DFT results

| formula | symmetry | system | functional | result |
|---|---|---|---|---|
| CoSi4 | I4/mmm | Ni substituting for Co, 1 in 5 | r²SCAN | average DOS within approximately ±0.4 eV of the Fermi level 0.275 states/eV per atom |
| SrGa6 | No. 123 | Hg(Ga) (3-fold site), on 1 of 24 sublattice sites | r²SCAN+SOC | average DOS within approximately ±0.4 eV of the Fermi level 0.273 states/eV per atom |
| Zr2TaNb3N6 | No. 6 | O(N) (next to 3 Nb and 3 Zr), on 1 of 12 sublattice sites | r²SCAN | average DOS within approximately ±0.4 eV of the Fermi level 0.312 states/eV per atom |
| LaPd6Si4 | P-6m2 | - | HSE12s | average DOS within approximately ±0.4 eV of the Fermi level 0.375 states/eV per atom |
| Lu4Se3S | Pm-3m | - | DFT-LDA | average DOS within approximately ±0.4 eV of the Fermi level 0.440 states/eV per atom |
| Fe5CoSi2 | P-4m2 | Ni substituting for Co, 1 in 4 | r²SCAN | average DOS within approximately ±0.4 eV of the Fermi level 0.565 states/eV per atom; near-EF spin polarization -27.08 %; net spin magnetisation per cell 48.65 Bohr magnetons; maximum local spin moment 2.754 Bohr magnetons |
| MgRh3In2 | No. 164 | Pb(In), on 1 of 12 sublattice sites | BLYP | average DOS within approximately ±0.4 eV of the Fermi level 0.282 states/eV per atom |
| Ba2AgAuSb2 | No. 187 | - | AM05 | average DOS within approximately ±0.4 eV of the Fermi level 0.117 states/eV per atom |
| Sc6Te5BrS6 | No. 44 | middle pair | HSE | average DOS within approximately ±0.4 eV of the Fermi level 0.250 states/eV per atom |
| TiMo7 | No. 166 | - | BEEF-vdW | average DOS within approximately ±0.4 eV of the Fermi level 0.568 states/eV per atom |
| Nb2BGe | No. 194 | Ga(Ge), on 1 of 8 sublattice sites | optPBE-vdW | average DOS within approximately ±0.4 eV of the Fermi level 0.466 states/eV per atom |
| Mo3Al8 | No. 12 | Au(Mo) (11-fold site), doped with 11.1% gold | DFT-LDA | average DOS within approximately ±0.4 eV of the Fermi level 0.309 states/eV per atom |
| LaNbSi3 | No. 194 | neutral V(Nb), 30-atom simulation cell | HISS+SOC | average DOS within approximately ±0.4 eV of the Fermi level 0.316 states/eV per atom |
| W3VSe8 | P-6m2 | Sb substituting for Se (site 3 of 4), 1 in 24 | r²SCAN+D3(BJ) | average DOS within approximately ±0.4 eV of the Fermi level 0.266 states/eV per atom; near-EF spin polarization -6.93 %; net spin magnetisation per cell 3.055 Bohr magnetons; maximum local spin moment 1.117 Bohr magnetons |
| FeNi2 | No. 189 | - | r²SCAN+rVV10 | average DOS within approximately ±0.4 eV of the Fermi level 0.791 states/eV per atom; near-EF spin polarization -65.88 %; maximum local spin moment 3.004 Bohr magnetons |
| YCuMnGe2 | I-4m2 | neutral Ge vacancy, 25-atom cell | HSE | average DOS within approximately ±0.4 eV of the Fermi level 0.298 states/eV per atom; near-EF spin polarization -16.93 %; net spin magnetisation per cell 21.56 Bohr magnetons; maximum local spin moment 4.320 Bohr magnetons |